Computed values

Crystal & Case & Method & Remark & Result \\
\hline
a-Al$_{3}$O$_{3}$N & reaction Al-O + NH3 → Al-NH2 + H-O of one molecule with one Al-O bond, one 1.98 Å Al-O bond singled out for a low TS, attacked Al center bearing 4 O and 1 N, outgoing O attached to 3 Al with its other bonds 89° and 138° from the one that breaks & transition-state theory on r²SCAN+rVV10 & not checked against measurements; a learned potential made the glass; other bonds change too; includes the molecule's move from another atom, where it may react more easily; rough, as the saddle's unstable mode wasn't resolved; the attacked bond doesn't fully break; a higher saddle may lie on the way; no tunnelling or back reaction & log10 of the pre-exponential factor in s⁻¹ at 25 °C, including the zero-point contribution 14.0; log10 of the pre-exponential factor in s⁻¹ at 400 °C, including the zero-point contribution 13.3; log10 of the pre-exponential factor in s⁻¹ at 900 °C, including the zero-point contribution 13.1 \\
borophosphosilicate glass with three B and two P to 14 Si (modelled as Si28B6P4O75) & reaction B-O + H2S → B-SH + H-O of one molecule with one B-O bond, at one 1.35 Å bond picked as typical, with the attacked B bonded to 3 O, and the leaving O to 1 B and 1 Si at an angle of 142° to the bond & transition-state theory on r²SCAN+rVV10 & not checked against measurements; the glass is a bond-switching model; no tunnelling or back reaction & log10 of the pre-exponential factor in s⁻¹ at 900 °C, including the zero-point contribution 12.3 \\
a-SiOCN (11 at.% H, Si$_{40}$O$_{40}$N$_{18}$C$_{10}$H$_{14}$ supercell) & reaction Si-N + CH3OH → Si-OCH3 + H-N of one molecule with one Si-N bond, one 1.74 Å Si-N bond singled out for a low TS, attacked Si center bearing 1 O and 3 N, outgoing N attached to 3 Si with its other bonds 110° and 115° from the one that breaks & transition-state theory on r²SCAN+rVV10 & not checked against measurements; the glass is a bond-switching model; the attacked bond doesn't fully break; no tunnelling or back reaction & log10 of the pre-exponential factor in s⁻¹ at 25 °C, including the zero-point contribution 13.8; log10 of the rate constant in s⁻¹ from the pre-reaction complex at 400 °C 6.4; log10 of the reaction rate per bond in s⁻¹ at 400 °C, in equilibrium with the gas at 1 bar 4.3; log10 of the pre-exponential factor in s⁻¹ at 400 °C, including the zero-point contribution 12.7; log10 of the rate constant in s⁻¹ from the pre-reaction complex at 900 °C 8.7; log10 of the reaction rate per bond in s⁻¹ at 900 °C, in equilibrium with the gas at 1 bar 4.6 \\
amorphous silicon oxycarbide with 9% C and no H (modelled as Si42C10O64) & reaction Si-O + CH3OH → Si-OCH3 + H-O of one molecule with one Si-O bond, at one 1.63 Å bond picked as typical, with the attacked Si bonded to 4 O, and the leaving O to 2 Si at an angle of 134° to the bond & transition-state theory on r²SCAN+rVV10 & not checked against measurements; the glass is a bond-switching model; no tunnelling or back reaction & log10 of the pre-exponential factor in s⁻¹ at 900 °C, including the zero-point contribution 11.8 \\
amorphous organosilicate dielectric (SiCOH) with a CH$_{2}$ bridge fraction of 0.25 (model composition Si$_{32}$C$_{16}$O$_{48}$H$_{32}$) & reaction Si-C + HBr → Si-Br + H-C of one molecule with one Si-C bond, for one representative 1.85 Å Si–C bond, attacked Si coordinated by 2 O and 2 C, leaving C by 2 H and 2 Si, at 109°, 109° and 110° to the breaking bond & transition-state theory on r²SCAN+rVV10 & not checked against measurements; the glass is a bond-switching model; no tunnelling or back reaction & log10 of the pre-exponential factor in s⁻¹ at 900 °C, including the zero-point contribution 12.8 \\
hydrogenated amorphous carbon (a-C:H, 36 at.% H, C$_{96}$H$_{54}$ cell) & reaction C-C + HBr → C-Br + H-C of one molecule with one C-C bond, at one 1.58 Å bond picked for a low transition state, with the attacked C bonded to 1 H and 2 C, and the leaving C to 4 C at angles of 91°, 113° and 133° to the bond & transition-state theory on r²SCAN+rVV10 & not checked against measurements; the glass is a bond-switching model; the highest of 2 saddles; no tunnelling or back reaction & log10 of the pre-exponential factor in s⁻¹ at 900 °C, including the zero-point contribution 12.5 \\
a-Si$_{2}$N$_{2}$O & reaction Si-O + CH3OH → Si-OCH3 + H-O of one molecule with one Si-O bond, single typical site: bond length 1.64 Å, Si under attack with 1 O and 3 N neighbors, departing O with 2 Si neighbors and a bond angle of 128° & transition-state theory on r²SCAN+rVV10 & not checked against measurements; a learned potential made the glass; other bonds change too; includes the molecule's move from another atom, where it may react more easily; the attacked bond doesn't fully break; no tunnelling or back reaction & log10 of the pre-exponential factor in s⁻¹ at 25 °C, including the zero-point contribution 15.0; log10 of the rate constant in s⁻¹ from the pre-reaction complex at 400 °C -7.5; log10 of the pre-exponential factor in s⁻¹ at 400 °C, including the zero-point contribution 14.2; log10 of the rate constant in s⁻¹ from the pre-reaction complex at 900 °C 1.5; log10 of the pre-exponential factor in s⁻¹ at 900 °C, including the zero-point contribution 14.0 \\
a-As$_{2}$Se$_{3}$ & reaction As-As + HCl → As-Cl + H-As of one molecule with one As-As bond, at one 2.53 Å bond picked for a low product, with the attacked As bonded to 2 Se and 1 As, and the leaving As to 1 Se and 2 As at angles of 85° and 95° to the bond & transition-state theory on r²SCAN+rVV10 & not checked against measurements; a learned potential made the glass; no tunnelling or back reaction & log10 of the pre-exponential factor in s⁻¹ at 25 °C, including the zero-point contribution 14.5; log10 of the rate constant in s⁻¹ from the pre-reaction complex at 400 °C 3.5; log10 of the reaction rate per bond in s⁻¹ at 400 °C, in equilibrium with the gas at 1 bar -4.2; log10 of the pre-exponential factor in s⁻¹ at 400 °C, including the zero-point contribution 13.8; log10 of the rate constant in s⁻¹ from the pre-reaction complex at 900 °C 7.7; log10 of the reaction rate per bond in s⁻¹ at 900 °C, in equilibrium with the gas at 1 bar 0.4 \\